r²SCAN+rVV10 predicts that PbHgPaBr6 (P-31c, trigonal) has a distance to the next valence band of its spin of 0.00 eV and a distance to the valence top of the other spin of 0.57 eV. r²SCAN+rVV10 gives iodine trioxide (P-1, triclinic) a bulk modulus of 49 GPa. r²SCAN shifted to the HSE06 gap gives Zn2Ta2O7 (C2/m, monoclinic) a refractive index at 589 nm (at 6° from a) of 1.92, a refractive index at 589 nm (nearly perpendicular to the ab plane) of 1.95 and a refractive index at 589 nm (along b) of 2.01. DFT-r2SCAN gives Ca2AuGa2 (C2/m, monoclinic) an electrons per atom (filled shells, Au 5d) of 9.6, a band centre from the Fermi level (filled shells, Au 5d) of -4.93 eV, an electrons per atom (filled shells, Ga 4s) of 1.5, a band centre from the Fermi level (filled shells, Ga 4s) of -6.12 eV, an electrons per atom (filled shells, Ga 4p) of 2.8 and a band centre from the Fermi level (filled shells, Ga 4p) of -2.03 eV. DFT-r2SCAN gives Nb3MoCo2 (Fmm2, orthorhombic) a formation energy of 0.0 eV per atom. DFT-r2SCAN predicts that NiPtSn2 (P-3m1) has a reflectance (450 nm) of 54 %, a reflectance (550 nm) of 52 %, a reflectance (633 nm) of 57 % and a reflectance (650 nm) of 57 %. DFT-r2SCAN gives Sc4Ni2AlGe4 (C2/m, monoclinic) a reflectance (450 nm) of 48 %, a reflectance (550 nm) of 51 %, a reflectance (633 nm) of 49 % and a reflectance (650 nm) of 49 %. DFT-r2SCAN predicts that IrPdAl2 (Fm-3m) has a states at Fermi level with spin-orbit coupling of 0.40 per eV per atom.